{"compound": "HCl on α-cristobalite SiO₂(101) with 4.9 F/nm²", "system": "associative (non-dissociative) adsorption at 0.61 nm⁻²", "method": "r2SCAN+rVV10", "remark": "not checked against measurements", "ΔE_ads (negative means binding) [eV]": -0.23}